TiNi4Cu (space group F-43m), on the lattice of ScNi4Cu
functional: r2SCAN meta-GGA
lowest optical phonon at the zone centre (negative if imaginary): 85.68 cm⁻¹

orthorhombic CN2Nb3Ru (space group Immm)
functional: DFT (PBEsol)
remark: without LO-TO splitting
top optical phonon: 736 cm⁻¹

CsInW2O8 (space group P-3m1), -1% biaxial strain in the (10-10) plane
functional: DFT (PBEsol)
energy relative to the unstrained cell: 0.599 meV/atom
mean in-plane stress, positive in tension: -0.478 GPa

orthorhombic CaPbTe2 (space group Cmmm)
functional: DFT (PBEsol)
remark: doubtful
mean electronic relative permittivity: 16.41
long-wavelength refractive index (mean over directions): 4.051